Simulation summary

tetragonal Zr2Co2In(201) surface (space group P4/mbm) by r²SCAN => E_ads(F) from r2SCAN -2.155 eV
tetragonal FeGaAl(001) surface (space group P4/nmm), slab: large by r²SCAN => E_ads(F) from r2SCAN -1.131 eV